At the HSE06 level, Mg2Zn3Al (R-3m, #166) (+1.6% biaxial strain in the (0001) plane, other dimensions held) shows a lowest Γ-point phonon frequency excluding acoustic modes (imaginary reported as negative) of 66.83 cm-1. According to PET-MAD-S 1.6 (machine-learned potential), B4AlSb3As2 (Imm2, #44) (+0.75% uniaxial strain along [001]) has a lowest Γ-point phonon frequency excluding acoustic modes (imaginary reported as negative) of 78.07 cm-1.